When monoclinic AsNO in Cc, #9 is calculated with PBEsol, the V/N is 15 Å^3/atom.

When Au substituting for Mg in Mg2Pd8Zn in P4/mmm (25% Au) is calculated with optB86b-vdW, the DOS near E_F (about ±0.4 eV) is 0.796 states/eV per atom.

We ran optB86b-vdW on monoclinic Cu2GeTe3 in Cm, #8 and found that its calculated band-gap energy is 0.0 eV.

When a sheet of LaHBr2 in P63/mmc (3 layers) is calculated with HSEsol, the calculated direct gap E_g,dir is 4.958 eV.

We ran BEEF-vdW on a sheet of Sn2Se3Te in Pmn21 (2 layers) and found that its cleavage energy is 0.2 J m⁻².

We ran vdW-DF-cx on a neutral iodine vacancy defect (5-fold site) in tetragonal Rb2PdI6 in I4/m, #87 (36-atom simulation cell) and found that its net spin magnetic moment per cell is 0.979 μB and its maximum local spin moment is 0.320 μB.

When a neutral Y vacancy in a sheet of YInI6 (32-atom cell) is calculated with WC, the EA is 5.5 eV.

We ran HSE06 on monoclinic Al5P3As2 in Cm, #8 and found that its calculated direct gap E_g,dir is 2.441 eV.

We ran HISS on the (100) facet of tetragonal Sc2MnGe2 in P4/mbm, #127 (9.8 Å thick film) (remark: not the ground state) and found that its DOS near E_F (about ±0.2 eV) is 0.326 states/eV per atom, its electron spin polarization in an energy window around E_F is 10.44 % and its maximum local spin moment is 4.528 μB.

When cubic V15Ru in Pm-3m, #221 is calculated with vdW-DF-cx, the DOS near E_F (about ±0.4 eV) is 1.475 states/eV per atom.

We ran optB88-vdW on rhombohedral Rb3K2CuP2 in R-3m, #166 and found that its electron band mass is 0.22 m_0.

When tetragonal Cd4ZnSeTe4 in I-4m2, #119 is calculated with r²SCAN+SOC, the hole effective mass (harmonic mean over directions) is 0.175 m_0.

When S substituting for Se in La5GaSe4 in I4/m (1 in 12) is calculated with HSE06, the DOS near E_F (about ±0.4 eV) is 0.341 states/eV per atom.

When phosphorus at the nitrogen position (site 2 of 3) in hexagonal Nb6CN5 in P-6m2, #187 (1-in-20 replacement) is calculated with SevenNet-l3i5 (machine-learned potential), the substitution energy E_sub is 2.4 eV.

When a neutral S vacancy (site 1 of 2) in Pt3S2Se2Te2 in P3m1 (36-atom cell) is calculated with HSE06+D3(BJ), the DOS near E_F (about ±0.4 eV) is 0.236 states/eV per atom.

When a neutral rhodium vacancy defect (next to 11 Pt and 1 Rh) in orthorhombic Rh3Pt13 in Amm2, #38 (32-atom cell, Rh-rich growth conditions) is calculated with PBEsol, the E_form is 1.0 eV.

We ran r2SCAN on the (100) facet of tetragonal NbWMo in I4mm, #107 (11.1 Å thick film) and found that its DOS near E_F (about ±0.2 eV) is 0.833 states/eV per atom.

When the (100) facet of orthorhombic In2GaTe2Se in Imm2, #44 (8.4 Å thick film) is calculated with PBEsol, the surface formation energy is 0.4 J m⁻².

When rhombohedral BiGaO3 in R-3, #148 is calculated with PBEsol (remark: doubtful: it relaxed to a cell whose proportions differ from the given one's by over 8%), the elastic constant C13 is 23.10 GPa, the elastic constant C33 is 15.76 GPa, the elastic constant C44 is 21.11 GPa, the Poisson's ratio from the Hill-averaged bulk and shear moduli is 0.230, the longitudinal sound velocity v_l (polycrystalline) is 3.215 km/s and the transverse wave speed c_T in a polycrystalline solid is 1.903 km/s.

We ran PET-OMat-S (machine-learned potential) on rhombohedral KRuS3 in R-3m, #166 and found that its shear modulus (VRH average) is 9.61 GPa, its VRH Young's modulus is 25.41 GPa, its elastic constant C11 is 82.81 GPa, its elastic constant C12 is 42.56 GPa, its elastic constant C13 is 6.70 GPa and its elastic constant C33 is 16.23 GPa.

We ran PBEsol+DMFT on the (100) facet of tetragonal SrCuCrAs2 in I-4m2, #119 (4.0 Å thick film) and found that its largest lasting magnetic moment of any d shell in the paramagnetic regime is 3.655 μB and its maximum instantaneous local moment of a d shell is 3.847 μB.

When the (010) facet of orthorhombic PdIn2 in Fddd, #70 (12.3 Å thick film) is calculated with HSE06, the DOS near E_F (about ±0.2 eV) is 0.352 states/eV per atom.

When monoclinic Sb2SSeI2 in Pm, #6 is calculated with HISS+SOC, the electron band mass is 0.26 m_0.

When a neutral antimony vacancy defect (8-fold site) in orthorhombic CsKSb3 in Fmmm, #69 (30-atom simulation cell) is calculated with r2SCAN, the mean outward displacement of first-shell atoms from the defect site is 0.173 Å and the largest displacement of a host atom is 0.176 Å.